Simulation summary

| Compound | Space group | Theory | Refractive index for light polarised along the slowest principal axis | Mean Born effective charge Z* of bismuth [e] |
|---|---|---|---|---|
| NaBiTe2 | Fd-3m | derived from perturbation theory for the dielectric response (r2SCAN) | 3.47 | 4.95 |